Simulation summary

Ruddlesden-Popper Sr2ZrO4, (001) film at -2% biaxial strain, space group Pbca, the ideal Ruddlesden-Popper cell's axes a ≤ b, single domain at 0 K and fixed strain by GGA-PBEsol (remark: not checked against measurements) => mean zero-frequency dielectric permittivity ε(0) 24.9, static relative permittivity along the film normal 15.1, static εr (E ∥ a) 29.7, b-axis static dielectric constant 29.7, c-axis static dielectric constant 15.1
polar orthorhombic (Pca21) Hf0.5Zr0.5O2 with Ce on 12.5% of the cation sites, (001) film at -2% biaxial strain, one quasi-random Hf14Zr14Ce4O64 cell by r²SCAN (remark: not checked against measurements) => mean static relative permittivity at constant strain 24.5, static dielectric constant normal to the film at fixed strain 27.3, direction-averaged optical permittivity 5.15, static k value along the long a-axis at fixed strain 21.2, κ along b (static, fixed strain) 25.0, clamped static relative permittivity along the polar axis c 27.3
charge-compensated Ca-doped tetragonal Hf₀.₅Zr₀.₅O₂ (P42/nmc) with Ca on 3.12% of cation sites and vacancies on 1.56% of O sites, coherent with the (111) plane of the polar phase at -2% biaxial strain, in its own most stable orientation, one SQS supercell (Zr₁₆Hf₁₅CaO₆₃) by r²SCAN (remark: the same calculation in r2SCAN+rVV10 missed its lab check; the tetragonal cell is distorted, and is tetragonal only on average) => mean static relative permittivity at constant strain 29.1, clamped out-of-plane static dielectric constant, with the fourfold axis tilted about 55° from the normal 30.4, minimum principal value of the static relative permittivity tensor at fixed strain 21.7, intermediate principal value of the clamped static dielectric tensor 32.5, maximum principal value of the clamped static dielectric tensor (constant strain) 33.0
monoclinic Hf₀.₅Zr₀.₅O₂, space group P21/c, doped with aluminum (12.5% of cation sites) and containing 3.12% compensating oxygen vacancies, coherent with the (111) plane of the polar phase at +2% biaxial strain, in its own most stable orientation, one SQS supercell (Hf₁₄Zr₁₄Al₄O₆₂) by r²SCAN+rVV10 (remark: not checked against measurements; linear only in small fields) => mean static relative permittivity at constant strain 22.3, out-of-plane static permittivity at fixed strain, long axis about 55° and twofold axis about 55° from the film normal, with the normal inside the obtuse monoclinic angle 23.2, minimum principal value of the static relative permittivity tensor at fixed strain 16.2, intermediate principal value of the clamped static dielectric tensor 20.0, maximum principal value of the clamped static dielectric tensor (constant strain) 30.8
monoclinic Hf₀.₅Zr₀.₅O₂, space group P21/c, doped with bismuth (18.8% of cation sites) and containing 4.69% compensating oxygen vacancies, zero stress, one Hf₁₃Zr₁₃Bi₆O₆₁ special quasirandom structure (SQS) by r²SCAN => mean static relative permittivity at constant strain 21.7, minimum principal value of the static relative permittivity tensor at fixed strain 18.8, intermediate principal value of the clamped static dielectric tensor 21.7, maximum principal value of the clamped static dielectric tensor (constant strain) 24.6
charge-compensated Lu-doped tetragonal Hf₀.₅Zr₀.₅O₂ (P42/nmc) with Lu on 6.25% of cation sites and vacancies on 1.56% of O sites, coherent with the (001) plane of the polar phase at 0% biaxial strain, in its own most stable orientation, one SQS supercell (Hf₁₅Zr₁₅Lu₂O₆₃) by GGA-PBEsol (remark: the same calculation in r2SCAN+rVV10 missed its lab check; the tetragonal cell is distorted, and is tetragonal only on average) => mean static relative permittivity at constant strain 39.2, out-of-plane static permittivity at fixed strain, fourfold axis in plane 42.3, minimum principal value of the static relative permittivity tensor at fixed strain 21.8, intermediate principal value of the clamped static dielectric tensor 39.2, maximum principal value of the clamped static dielectric tensor (constant strain) 56.5
polar orthorhombic (Pca21) ZrO2 with uncompensated vacancies on 1.56% of the O sites, (001) film at +2% biaxial strain, Zr32O63 cell by r²SCAN+rVV10 (remark: not checked against measurements) => mean static relative permittivity at constant strain 27.4, static dielectric constant normal to the film at fixed strain 28.6, direction-averaged optical permittivity 5.28, static k value along the long a-axis at fixed strain 22.8, κ along b (static, fixed strain) 30.8, clamped static relative permittivity along the polar axis c 28.6
aluminum-doped TiO₂ anatase (2 Al in place of titanium and 1 vacant oxygen site in 16 formula units), space group P1, single quasi-random configuration, referred to ideal anatase axes with a ≤ b, one domain at 0 K, cell clamped at its stress-free size and shape by GGA-PBEsol (remark: the same calculation in r2SCAN+rVV10 missed its lab check) => mean zero-frequency dielectric permittivity ε(0) 37.1, static εr (E ∥ a) 41.7, b-axis static dielectric constant 45.9, c-axis static dielectric constant 23.8
polar orthorhombic (Pca21) ZrO₂ with Gd on 6.25% of the cation sites and compensating vacancies on 1.56% of the O sites, film orientation (001), -2% biaxial strain, Zr₃₀Gd₂O₆₃ simulation cell, one quasi-random structure by r²SCAN (remark: not checked against measurements) => mean static relative permittivity at constant strain 27.7, static dielectric constant normal to the film at fixed strain 36.1, direction-averaged optical permittivity 4.97, static k value along the long a-axis at fixed strain 20.6, κ along b (static, fixed strain) 26.3, clamped static relative permittivity along the polar axis c 36.1
ZrO₂ in the tetragonal P42/nmc phase with 6.25% silicon substitution on the cation sublattice, coherent with the (001) plane of the polar phase at -1% biaxial strain, in its own most stable orientation, one SQS supercell (Zr₃₀Si₂O₆₄) by r²SCAN+rVV10 (remark: this method missed its lab check; the tetragonal cell is distorted, and is tetragonal only on average) => mean static relative permittivity at constant strain 34.2, out-of-plane static permittivity at fixed strain, fourfold axis in plane 39.7, minimum principal value of the static relative permittivity tensor at fixed strain 18.9, intermediate principal value of the clamped static dielectric tensor 38.5, maximum principal value of the clamped static dielectric tensor (constant strain) 45.3
TiO₂ (rutile phase, 8-f.u. supercell, 5 Ti replaced with Hf), one quasi-random cell, stress-free, space group Imm2, the ideal rutile cell's axes a ≤ b, single domain at 0 K and fixed strain by GGA-PBEsol (remark: the same calculation in r2SCAN+rVV10 missed its lab check; the cell is polar, so this may be a frozen ferroelectric's response; undoped rutile TiO2 comes out much too soft) => mean zero-frequency dielectric permittivity ε(0) 46.6, static εr (E ∥ a) 43.0, b-axis static dielectric constant 43.0, c-axis static dielectric constant 53.8
perovskite BaTiO3, (001) film at -2% biaxial strain, space group P4mm, pseudocubic axes a ≤ b, single domain at 0 K and fixed strain by GGA-PBEsol (remark: the same calculation in r2SCAN+rVV10 missed its lab check; the cell is polar, so this may be a frozen ferroelectric's response) => mean zero-frequency dielectric permittivity ε(0) 171, static relative permittivity along the film normal 23.5, static εr (E ∥ a) 244, b-axis static dielectric constant 244, c-axis static dielectric constant 23.5
charge-compensated Sc-doped tetragonal ZrO₂ (P42/nmc) with Sc on 6.25% of cation sites and vacancies on 1.56% of O sites, coherent with the (111) plane of the polar phase at -3% biaxial strain, in its own most stable orientation, one SQS supercell (Zr₃₀Sc₂O₆₃) by LDA (remark: the same calculation in r2SCAN+rVV10 missed its lab check) => mean static relative permittivity at constant strain 34.5, clamped out-of-plane static dielectric constant, with the fourfold axis tilted about 55° from the normal 44.6, minimum principal value of the static relative permittivity tensor at fixed strain 20.6, intermediate principal value of the clamped static dielectric tensor 29.9, maximum principal value of the clamped static dielectric tensor (constant strain) 53.1
monoclinic (P21/c) HfO2 with Sc on 6.25% of the cation sites and compensating vacancies on 1.56% of the O sites, clamped to the polar phase's (001) plane at +3% biaxial strain, in its own lowest orientation, one quasi-random Hf30Sc2O63 cell by r²SCAN (remark: not checked against measurements) => mean static relative permittivity at constant strain 18.0, out-of-plane static dielectric constant at constant strain, long and twofold axes lying in the film plane 19.5, direction-averaged optical permittivity 4.50, minimum principal value of the static relative permittivity tensor at fixed strain 15.6, intermediate principal value of the clamped static dielectric tensor 18.8, maximum principal value of the clamped static dielectric tensor (constant strain) 19.6
polar orthorhombic (Pca21) ZrO2 with Ti on 25% of the cation sites, stress-free, one quasi-random Zr24Ti8O64 cell by r²SCAN+rVV10 => mean static relative permittivity at constant strain 36.8, static k value along the long a-axis at fixed strain 23.0, κ along b (static, fixed strain) 41.0, clamped static relative permittivity along the polar axis c 46.5
Hf₀.₅Zr₀.₅O₂:(Al,Nb) in the polar Pca2₁ phase, on 12.5% and 12.5% of cation sites respectively, zero stress, one Hf₁₂Zr₁₂Al₄Nb₄O₆₄ special quasirandom structure (SQS) by r²SCAN+rVV10 => mean static relative permittivity at constant strain 25.9, static k value along the long a-axis at fixed strain 19.6, κ along b (static, fixed strain) 28.3, clamped static relative permittivity along the polar axis c 29.7
Y,Gd-codoped polar orthorhombic (Pca2_1) HfO₂ with Y on 3.12% and Gd on 3.12% of the cation sites and compensating vacancies on 1.56% of the O sites, zero stress, one Hf₃₀YGdO₆₃ special quasirandom structure (SQS) by LDA => mean static relative permittivity at constant strain 21.3, static k value along the long a-axis at fixed strain 19.0, κ along b (static, fixed strain) 23.0, clamped static relative permittivity along the polar axis c 21.9
tetragonal (P42/nmc) HfO2 with Ca on 3.12% of the cation sites and compensating vacancies on 1.56% of the O sites, clamped to the polar phase's (111) plane at -1% biaxial strain, in its own lowest orientation, one quasi-random Hf31CaO63 cell by LDA (remark: the same calculation in r2SCAN+rVV10 missed its lab check; the tetragonal cell is distorted, and is tetragonal only on average) => mean static relative permittivity at constant strain 28.9, clamped out-of-plane static dielectric constant, with the fourfold axis tilted about 55° from the normal 32.3, minimum principal value of the static relative permittivity tensor at fixed strain 22.7, intermediate principal value of the clamped static dielectric tensor 28.8, maximum principal value of the clamped static dielectric tensor (constant strain) 35.2
monoclinic (P21/c) HfO2 with Ca on 6.25% of the cation sites and compensating vacancies on 3.12% of the O sites, clamped to the polar phase's (001) plane at 0% biaxial strain, in its own lowest orientation, one quasi-random Hf30Ca2O62 cell by LDA (remark: not checked against measurements) => mean static relative permittivity at constant strain 16.9, static εzz at fixed strain, z along the film normal, the long axis along z and the twofold axis normal to z 14.5, direction-averaged optical permittivity 4.87, minimum principal value of the static relative permittivity tensor at fixed strain 14.3, intermediate principal value of the clamped static dielectric tensor 18.0, maximum principal value of the clamped static dielectric tensor (constant strain) 18.3
rocksalt-structured MgO/BeO superlattice with (110) interfaces, 5 and 1 cation planes in turn, stress-free, space group Pm, pseudocubic axes a ≤ b, single domain at 0 K and fixed strain by GGA-PBEsol (remark: not checked against measurements; r2SCAN+rVV10 misses the rise in permittivity seen in real (Be,Mg)O films) => mean zero-frequency dielectric permittivity ε(0) 9.84, cross-plane static dielectric constant κ 9.18, static εr (E ∥ a) 9.54, b-axis static dielectric constant 9.54, c-axis static dielectric constant 10.5
ZrO₂ in the tetragonal P42/nmc phase with 6.25% titanium substitution on the cation sublattice, coherent with the (001) plane of the polar phase at -1% biaxial strain, in its own most stable orientation, one SQS supercell (Zr₃₀Ti₂O₆₄) by LDA (remark: the same calculation in r2SCAN+rVV10 missed its lab check) => mean static relative permittivity at constant strain 41.8, out-of-plane static permittivity at fixed strain, fourfold axis in plane 52.8, minimum principal value of the static relative permittivity tensor at fixed strain 20.9, intermediate principal value of the clamped static dielectric tensor 49.2, maximum principal value of the clamped static dielectric tensor (constant strain) 55.1
polar orthorhombic (Pca21) ZrO2 with Si on 6.25% of the cation sites, stress-free, one quasi-random Zr30Si2O64 cell by LDA => mean static relative permittivity at constant strain 26.4, static k value along the long a-axis at fixed strain 19.8, κ along b (static, fixed strain) 28.4, clamped static relative permittivity along the polar axis c 31.1
perovskite SrHfO₃:Sc,Nb (1 Sc_Hf + 1 Nb_Hf per 8 f.u.), lowest arrangement found, stress-free, space group P-1, pseudocubic axes a ≤ b ≤ c, single domain at 0 K and fixed strain by GGA-PBEsol (remark: the same calculation in r2SCAN+rVV10 missed its lab check) => mean zero-frequency dielectric permittivity ε(0) 35.8, static εr (E ∥ a) 33.5, b-axis static dielectric constant 37.3, c-axis static dielectric constant 36.6
polar orthorhombic (Pca21) Hf0.5Zr0.5O2 with Y on 6.25% of the cation sites and compensating vacancies on 1.56% of the O sites, (111) film at +1% biaxial strain, one quasi-random Hf15Zr15Y2O63 cell by r²SCAN (remark: not checked against measurements) => mean static relative permittivity at constant strain 25.0, static dielectric constant normal to the film at fixed strain 23.8, direction-averaged optical permittivity 4.79, static k value along the long a-axis at fixed strain 21.0, κ along b (static, fixed strain) 26.5, clamped static relative permittivity along the polar axis c 27.4